Simulation summary

Measurements on unstrained Pt3In (Cu3Au type, Pm-3m) find a band gap of 0 eV (a metal, no gap).
Task: estimate the PBE result for Pt3In in Pm-3m (on the lattice of Ag3In).
Answer: calculated band gap 0.00 eV

Q: What does PBEsol give for AsMg3Sb in C2/m, no. 12 (remark: doubtful)?
A: The mean electronic relative permittivity is 13.08 and the long-wavelength refractive index (mean over directions) is 3.616.